Crystal; Symmetry; Functional; Average Rb-site bond length (6 nearest neighbors) [Å]
Rb6H4ClF; C2/m, #12; hybrid DFT (HSE06); 3.050
RbIn2GaI4; P2/m, #10; DFT (PBEsol); 3.497
Rb2LaYO4; P2/m, #10; hybrid DFT (HSE06); 2.961